rhombohedral As₂Cu₃K₃ (space group #166)
functional: r2SCAN+rVV10
calculated EP at the smallest direct gap: 2.50 eV

orthorhombic O₄SeTe (space group #46)
functional: r²SCAN
calculated EP at the smallest direct gap: 2.47 eV

tetragonal AgBeF₄K (space group #82)
functional: r2SCAN+rVV10
calculated EP at the smallest direct gap: 0.05 eV

rhombohedral BaK₂Na₂P₂ (space group #166)
functional: r2SCAN+rVV10
calculated EP at the smallest direct gap: 3.09 eV

trigonal GaGeHSr (space group #156)
functional: r²SCAN
calculated EP at the smallest direct gap: 15.53 eV
calculated absorption onset relative to the band gap: 0.18 eV

monoclinic potassium azide (space group #12), gap: HSE06, wavelength: 589, thickness: 500
functional: r2SCAN+rVV10
calculated EP at the smallest direct gap: 0.27 eV

monoclinic N₂Sr₄Te (space group #12)
functional: r²SCAN
calculated EP at the smallest direct gap: 0.43 eV
calculated absorption onset relative to the band gap: 0.67 eV

orthorhombic Ga₂InSe₃ (space group #63)
functional: r2SCAN+rVV10
calculated EP at the smallest direct gap: 2.89 eV